Computed values

formula	case	method	remark	enthalpy of reaction at 298 K [eV]
reaction 2 Ni(CH2CHCH2)Cp(g) + 31 Al(CH3)2Cl(g) → Ni2Al3(s) + 25/2 AlCp(g) + 31/2 Al(CH3)Cl2(g) + 97/2 H2(g)	-	CCSD(T) with measured sublimation enthalpies and rev-vdW-DF2's formation energy of the solid	-	31.34
reaction Cu(hfac)(cod)(g) + 21/4 N2O(g) → Cu(s) + cod(g) + 5/4 CF4(g) + 7/2 CO2(g) + 1/4 CO(g) + 21/4 N2(g) + HF(g)	cod: 1,5-cyclooctadiene, hfac: hexafluoroacetylacetonate	ωB97M(2) with measured sublimation enthalpies	the same calculation in ωB97M-V missed its lab check	-16.89
reaction Ti(N(CH3)2)2Cl2(g) + 3 SiH2I2(g) → TiSi2(s) + 2 CH3NCH2(g) + SiCl2(g) + H2(g) + 6 HI(g)	-	ωB97M(2) with measured sublimation enthalpies and rev-vdW-DF2's formation energy of the solid	the same calculation in ωB97M-V missed its lab check	7.31
reaction Ni(dmap)2(g) + 3 SiH2Cl2(g) → NiSi(s) + Hdmap(g) + CH3N(CH3)CH2C(CH3)O(g) + 2 SiHCl3(g) + 2 H2(g)	Hdmap: 1-dimethylamino-2-propanol, dmap: 1-dimethylamino-2-propoxide	ωB97M-V with measured sublimation enthalpies and rev-vdW-DF2's formation energy of the solid	this method missed its lab check	-1.35
the reaction Mo((CH3)3CN)2(N(CH3)2)2(g) + 2 SiH3N(CH3)2(g) → MoSi2(s) + 2 CH3C(CH2)CH3(g) + 4 CH3NCH2(g) + 6 H2(g) + N2(g)	-	ωB97M(2) with measured sublimation enthalpies and rev-vdW-DF2's formation energy of the solid	the same calculation in ωB97M-V missed its lab check	3.64
reaction MoOCl4(g) + 4/3 Al(CH3)3(g) → Mo(s) + 4/3 AlCl3(g) + CO(g) + 3/2 H2(g) + 3 CH3(g)	-	ωB97M(2) with measured sublimation enthalpies	the same calculation in ωB97M-V missed its lab check	2.33
overall deposition reaction ScBr3(g) + 5/2 SiH2Cl2(g) → ScSi(s) + 3/2 SiBr2(g) + 5 HCl(g)	-	CCSD(T) with measured sublimation enthalpies and rev-vdW-DF2's formation energy of the solid	-	6.26